Simulation summary

r2SCAN meta-GGA gives LaFe2Ge2 in I4/mmm a magnetization M of 1.09 Bohr magnetons per atom.

DFT-LDA predicts that a (11-20) slab of C40 chromium disilicide in P6222 (spin polarisation off) has a surface energy σ of 2.46 J/m².

RPBE predicts that a (0 1 0) slab of Er2FeSi2 in C2/m (slab: large) has an E_ads of CH3 (RPBE) of -0.06 eV.

PBE0 predicts that tetragonal barium peroxide has a heat of formation of -1.94 eV/atom. When it is measured, the formation enthalpy is -629.7 kJ/mol (298 K).

r2SCAN meta-GGA gives CaYCu4Si4 in P4/mmm an incompressibility of 113 GPa.

r2SCAN+rVV10 gives Tb2Au2In in P4/mbm (remark: 4f moments left out) a magnetization M of 0.00 Bohr magnetons per atom.

r2SCAN meta-GGA gives GdPt2In5Sn2 in I-4m2 a magnetization M of 0.00 Bohr magnetons per atom.

HSE06 hybrid DFT predicts that Ra3Bi2O8 in R-3m has a calculated smallest direct gap of 2.74 eV.

r2SCAN meta-GGA predicts that the (110) surface of Sr2InRuO6 in P21/c (remark: perhaps lowered by a distortion) has a surface energy σ of 1.45 J/m².

r2SCAN+U gives cobalt ludwigite (Co3O2(BO3)) a surface oxygen vacancy formation energy of 1.85 eV.

HSE06+D3 predicts that scheelite-type sodium lanthanum tungstate in I-4 has a volume per atom of 13.4 Å^3/atom.

r2SCAN+rVV10 gives the (001) surface of Ag2CdS2 in P21/c (remark: perhaps lowered by a distortion) a surface energy σ of 0.51 J/m².

r2SCAN meta-GGA gives a (0 1 0) slab of Li2Ca6Tl in Fmmm (remark: on (010), N next to Ca, H to Ca and Li) a r2SCAN dissociative adsorption energy of NH3 (adjacent fragments) of -2.14 eV.

r2SCAN, against HSE06's band edges predicts that interstitial S in LuAlO3 in Pnma has a donor ionization energy of 5.03 eV, an acceptor transition level relative to the valence band maximum of 4.24 eV and a deepest defect energy level (above the VBM or below the CBM, whichever is closer) of 3.51 eV.

r2SCAN meta-GGA gives the (0001) surface of Zr3C in R-3m a surface energy σ of 1.66 J/m².

HSE06 hybrid DFT predicts that SmTiO3 in Pnma (remark: 4f moments left out) has a largest atom-resolved magnetic moment of 0.67 μ_B, a saturation magnetisation μ_0M_s of 0.20 T and an E(lowest non-FM order) − E(FM) of 3 meV per magnetic atom.